Simulation summary

- Pt4AuNi5 (space group P4/mmm): PET-OMat-S (machine-learned potential) bulk modulus B 201 GPa
- W₃Ti₂Zr₂N₇ (space group R3m): PET-OMat-S (machine-learned potential) bulk modulus B 285 GPa
- Cd₂STe (space group Pmc2₁): Stillinger-Weber (force field) bulk modulus B 49 GPa
- Mn2IrRu2PtAl2 (space group P-4m2): PBEsol bulk modulus B 236 GPa